Simulation summary

formula; symmetry; case; method; result
Ni4Al3Si; R3; (10-11) surface, slab: large; the study of adsorption in BEEF-vdW (on RPBE's structures); "σ_BEEF-vdW(ΔE_ads(Cl)) 0.14 eV; BEEF-vdW uncertainty in the adsorption energy of OH 0.20 eV; BEEF-vdW error estimate for the adsorption energy of Cl relative to that of OH 0.09 eV"
Cu4Be; I4/mmm; (105) surface, slab: large; the study of adsorption in BEEF-vdW (on RPBE's structures); "σ_BEEF-vdW(ΔE_ads(Cl)) 0.16 eV; BEEF-vdW uncertainty in the adsorption energy of OH 0.33 eV; BEEF-vdW error estimate for the adsorption energy of Cl relative to that of OH 0.23 eV"
Zn2Al; I4/mmm; (109) surface, slab: large; the study of adsorption in BEEF-vdW (on RPBE's structures); "σ_BEEF-vdW(ΔE_ads(Cl)) 0.20 eV; BEEF-vdW uncertainty in the adsorption energy of OH 0.31 eV; BEEF-vdW error estimate for the adsorption energy of Cl relative to that of OH 0.21 eV"
AgMg8Cd7Te16; Pm; (100) surface; the study of adsorption in BEEF-vdW (on RPBE's structures); σ_BEEF-vdW(ΔE_ads(Cl)) 0.22 eV